Tetrakis(dimethylamido)hafnium adsorbed on a full inhibitor layer of tris(dimethylamino)(methyl)silane (bound by SiMe(NMe2)3 → SiC5H15N2* + C2H6N*; 1.3 per nm²), less one molecule per cell, on clean (110) surface of tungsten (1.48 nm² cell) was studied in transition-state theory on r2SCAN+rVV10 (remark: not checked against measurements; with estimated vibrations), where its Arrhenius activation energy of molecular desorption (250 °C) equals 2.32 eV, its log10 of the prefactor of molecular desorption in s⁻¹ (250 °C) equals 23.7, its log10 of the rate constant of molecular desorption in s⁻¹ (150 °C) equals -4.0, its log10 of the rate constant of molecular desorption in s⁻¹ (250 °C) equals 1.3 and its log10 of the rate constant of molecular desorption in s⁻¹ (350 °C) equals 4.9.
Within transition-state theory on optB88-vdW//r2SCAN+rVV10, MoCl5 adsorbed on a full inhibitor layer of ethanethiol (bound by EtSH → C2H5S* + ½ H2; 5.0 per nm²) on clean TiN(100) (1.78 nm² cell) (remark: not checked against measurements; its electronic state is in doubt; the adsorbed precursor is ionized, so this holds only at about one per cell; with estimated vibrations) is found to have a Arrhenius activation energy of molecular desorption (400 °C) of 0.83 eV, a log10 of the rate constant of molecular desorption in s⁻¹ (250 °C) of 8.8, a log10 of the rate constant of molecular desorption in s⁻¹ (400 °C) of 10.6 and a log10 of the rate constant of molecular desorption in s⁻¹ (550 °C) of 11.7.
Within r2SCAN+rVV10, the reaction C2H5O* + H2O → EtOH + OH* at a full inhibitor layer of ethanol (bound by EtOH → C2H5O* + ½ H2; 5.4 per nm²) on clean (0001) surface of cobalt (1.47 nm² cell) (remark: this method missed its lab check on layers' densities and losses; the top comes before the co-reactant splits) is found to have a transition-state energy (relative to the separated reactants) of 0.21 eV.
Within r2SCAN+rVV10, bis(cyclopentadienyl)nickel adsorbed on a full inhibitor layer of (dimethylamino)trimethylsilane (bound by SiMe3(NMe2) + H* → SiC3H9* + C2H7N; 2.8 per nm²), less one molecule per cell, on amorphous SiO2 with 4.1 OH per nm² (1.45 nm² cell) (remark: one patch of a glass that a learned potential made; the slab has a lower form) is found to have a shortest distance from the molecule's C to an inhibitor's H of 2.62 Å, a height of the precursor's Ni above the undisturbed layer's top heavy atom of 1.0 Å and a net Bader charge of the adsorbed molecule of 0.02 e.
Within transition-state theory on optB88-vdW//r2SCAN+rVV10, the reaction C4H10O3P* → C4H9O3P + H* at a full inhibitor layer of butylphosphonic acid (bound by BuPO3H2 → PC4H10O3* + ½ H2; 4.8 per nm²) on clean (111) surface of platinum (1.67 nm² cell) (remark: r2SCAN+rVV10 missed its lab check on layers' densities and losses; faster ways of decomposing weren't searched; other bonds change too; the reference surface relaxed to a lower form) is found to have a log10 of the net rate per site in s⁻¹, ignoring competing reactions (150 °C) of -15.2, a log10 of the net rate per site in s⁻¹, ignoring competing reactions (250 °C) of -8.2, a log10 of the net rate per site in s⁻¹, ignoring competing reactions (350 °C) of -3.4 and a log10 of the net rate per site in s⁻¹, ignoring competing reactions (450 °C) of 0.0.
Within r2SCAN+rVV10, the reaction C6H15Si* + H2O → C6H16OSi + H* at a full inhibitor layer of butyl(dimethylamino)dimethylsilane (bound by SiMe2(nBu)(NMe2) + H* → SiC6H15* + C2H7N; 2.5 per nm²) on amorphous HfO2 with 6.7 OH per 100 Å² of surface (1.19 nm² cell) (remark: one patch of a glass that a learned potential made; the saddle may be that of another motion) is found to have a Si-O distance at the transition state (a bond that the reaction forms) of 1.84 Å, a H-O distance at the transition state (a bond that the reaction forms) of 0.97 Å, a O-H distance at the transition state (a bond that the reaction breaks) of 2.08 Å, a Si-O distance at the transition state (a bond that the reaction breaks) of 1.96 Å and a lower bound on the transition state's imaginary frequency of 60 cm-1.
Within transition-state theory on r2SCAN+rVV10, bis(acetylacetonato)dioxomolybdenum adsorbed on clean (0001) surface of ruthenium (1.57 nm² cell) (remark: a bond of the adsorbed molecule is much longer than in the gas) is found to have a Arrhenius activation energy of molecular desorption (250 °C) of 3.94 eV, a log10 of the prefactor of molecular desorption in s⁻¹ (250 °C) of 22.1, a log10 of the rate constant of molecular desorption in s⁻¹ (150 °C) of -24.9, a log10 of the rate constant of molecular desorption in s⁻¹ (250 °C) of -15.9, a log10 of the rate constant of molecular desorption in s⁻¹ (350 °C) of -9.8 and a log10 of the rate constant of molecular desorption in s⁻¹ (450 °C) of -5.5.
An inhibitor layer of butanethiol (bound by BuSH + OH* → C4H9S* + H2O) on GaN(0001), with OH on three in four of the top Ga atoms and H2O on the rest (1.05 nm² cell) was studied in HSE06-D3(BJ)//r2SCAN+rVV10 (remark: r2SCAN+rVV10 missed its lab check on layers' densities and losses; another form might fill its gaps; the slab has a lower form; this layer may not form), where its saturation coverage (until sites run out or further molecules gain over 0.6 eV less than the first) equals 2.9 molecules per nm².
The reaction Hf(MeCp)2Me(OMe) → Hf(MeCp)2(OMe)* + Me* (opening one of the surface's Si-N bonds; Hf(MeCp)2Me(OMe) = methoxo(methyl)bis(methylcyclopentadienyl)hafnium) on amorphous Si3N4 with 4.3 F and 4.3 NH per nm² (1.16 nm² cell) was studied in rev-vdW-DF2//r2SCAN+rVV10 (remark: not checked against measurements; its edge-sharing tetrahedra may be unusually reactive; one patch of a glass that a learned potential made; the slab has a lower form), where its reaction energy (from the separated reactants to the adsorbed products) equals -1.12 eV.
Within r2SCAN+rVV10, the reaction Ru(CO)3(tmm·H)* + H2 → Ru(CO)2(tmm·H)(H2)* + CO on amorphous MoO3 with 4.1 OH per nm² (a model of molybdenum's native oxide), carrying the product of O-H* + Ru(tmm)(CO)3 → O-Ru(CO)3(tmm·H)* (1.46 nm² cell) (remark: one patch of a glass that a learned potential made) is found to have a Bader charge of the reacting Ru atom at the transition state of 1.00 e and a Bader charge of the reacting C atom at the transition state of 1.19 e.
The reaction O-H* + MoCl5 → O-MoCl4* + HCl at a full inhibitor layer of (dimethylamino)trimethylsilane (bound by SiMe3(NMe2) + H* → SiC3H9* + C2H7N; 3.4 per nm²), less one molecule per cell, on Si(100)-(2×1), with one OH and one H on each dimer, and every OH on the same side of the row (1.18 nm² cell, gas at 10 Pa) was studied in transition-state theory on r2SCAN+rVV10 (remark: not checked against measurements; an electron may have moved between the precursor and the surface; its electronic state is in doubt; with estimated vibrations), where its log10 of the net rate per site in s⁻¹, ignoring competing reactions (250 °C) equals -4.0, its log10 of the net rate per site in s⁻¹, ignoring competing reactions (400 °C) equals -3.4 and its log10 of the net rate per site in s⁻¹, ignoring competing reactions (550 °C) equals -3.0.
Within transition-state theory on rev-vdW-DF2//r2SCAN+rVV10, the reaction Ru(acac)(CO)2* + H2 → RuH(CO)2* + Hacac on Cu2O(100) with 5.6 bridging OH per nm² (a model of copper's native oxide), carrying the product of O-H* + Ru(acac)2(CO)2 → O-Ru(acac)(CO)2* + Hacac (1.43 nm² cell, gas at 10 Pa) (remark: not checked against measurements; the precursor's own reaction is doubtful; the reference surface relaxed to a lower form; the surface rearranged as it relaxed) is found to have a Arrhenius activation energy of desorption of the gaseous product (250 °C) of 1.32 eV and a log10 of the rate constant of desorption of the gaseous product in s⁻¹ (250 °C) of 7.0.
The reaction [C5H7O2]* + Ru(chd)(CO)3 → [C5H7O2]Ru(chd)(CO)2* + CO (Ru(chd)(CO)3 = tricarbonyl(1,3-cyclohexadiene)ruthenium) at a full inhibitor layer of acetylacetone (enol) (bound by Hacac → C5H7O2* + ½ H2; 2.7 per nm²), less one molecule per cell, on clean (111) surface of copper (1.48 nm² cell) was studied in rev-vdW-DF2//r2SCAN+rVV10 (remark: not checked against measurements; from a constrained structure, not a true saddle), where its transition-state energy (relative to the separated reactants) equals 0.26 eV and its activation barrier (from the adsorbed state) equals 1.03 eV.
Bis(acetylacetonato)dioxomolybdenum adsorbed on a full inhibitor layer of (dimethylamino)trimethylsilane (bound by SiMe3(NMe2) + H* → SiC3H9* + C2H7N; 2.7 per nm²), less one molecule per cell, on amorphous Al2O3 with 7.2 OH per nm² (1.11 nm² cell, gas at 10 Pa) was studied in transition-state theory on HSE06-D3(BJ)//r2SCAN+rVV10 (remark: not checked against measurements; crowded by its periodic images; one patch of a glass that a learned potential made; the slab has a lower form; with estimated vibrations), where its log10 of the equilibrium fractional coverage by the intact molecule, ignoring reactions (250 °C) equals -1.3.
The reaction Ru(tmm)(CO)3 → Ru(tmm)(CO)2* + CO (Ru(tmm)(CO)3 = tricarbonyl(trimethylenemethane)ruthenium) at a full inhibitor layer of butylphosphonic acid (bound by BuPO3H2 → PC4H10O3* + H*; 2.8 per nm²), less one molecule per cell, on wz-CoO(0001) with 5.7 bridging OH nm⁻², as a model of the native oxide on cobalt (1.40 nm² cell) was studied in optB88-vdW//r2SCAN+rVV10 (remark: not checked against measurements; an unconfirmed saddle; this method nearly closes the oxide's gap), where its transition-state energy (relative to the separated reactants) equals 0.69 eV, its activation barrier (from the adsorbed state) equals 1.89 eV and its shift of the transition-state energy by the inhibitor (inhibited less uninhibited surface, each at its best site) equals 0.06 eV.
The initial uptake of MoCl5 with no inhibitor on bare Mo(110) versus 4H-SiC(0001), with one H on each top Si atom (precursor at 10 Pa) was studied in transition-state theory on rev-vdW-DF2//r2SCAN+rVV10 (no better than guessing on published processes) (remark: this method missed its lab check on sticking probabilities; first steps on ideal surfaces, not a film's selectivity; the limits are for a further step that takes 1 s or no time; this approach missed its lab check on selectivity; uptake on H-terminated SiC is rough; uptake on Mo(110) may be too high), where its lower limit of log10 of the uptake rate on Mo(110) over that on H-terminated SiC (250 °C) equals 15.4, its lower limit of log10 of the uptake rate on Mo(110) over that on H-terminated SiC (400 °C) equals 13.0, its lower limit of log10 of the uptake rate on Mo(110) over that on H-terminated SiC (550 °C) equals 11.4, its upper limit of log10 of the uptake rate on Mo(110) over that on H-terminated SiC (250 °C) equals 21.9, its upper limit of log10 of the uptake rate on Mo(110) over that on H-terminated SiC (400 °C) equals 18.0 and its upper limit of log10 of the uptake rate on Mo(110) over that on H-terminated SiC (550 °C) equals 15.5.
The reaction Ru(dmpd)* + H2 → RuH(dmpd)* + H* (with that H on an atom that held the fragment) on amorphous WO3 with 4.1 OH per nm² (a model of tungsten's native oxide), carrying the product of O-H* + Ru(dmpd)2 → O-Ru(dmpd)* + Hdmpd (1.46 nm² cell, gas at 10 Pa) was studied in transition-state theory on optB88-vdW//r2SCAN+rVV10 (remark: not checked against measurements; an unconfirmed saddle; one patch of a glass that a learned potential made; the path was followed in a higher electronic state; the precursor's own reaction is doubtful; the product can fall back, so it assumes a further step that takes 1 s; with estimated vibrations), where its log10 of the net rate per site in s⁻¹, ignoring competing reactions (150 °C) equals -19.0, its log10 of the net rate per site in s⁻¹, ignoring competing reactions (250 °C) equals -17.4, its log10 of the net rate per site in s⁻¹, ignoring competing reactions (350 °C) equals -16.3 and its log10 of the net rate per site in s⁻¹, ignoring competing reactions (450 °C) equals -15.5.